AgVOSe in Pmm2, N substituting for O, 25% N by DFT-r2SCAN -> cell parameter a 3.480 Å, unit-cell parameter b 3.806 Å, lattice parameter c 5.563 Å, average bond length at the dopant site (2 nearest neighbors) 1.843 Å, volume change per atom -0.843 %
ordered Cd0.25Zn0.75S0.5Se0.5 in Cmm2 by DFT-PBEsol -> cell parameter a 7.915 Å, unit-cell parameter b 7.961 Å, lattice parameter c 5.613 Å, D_calc 4.983 g/cc, average nearest-neighbor distance 2.390 Å, average distance from Zn to its 4 nearest neighbors 2.395 Å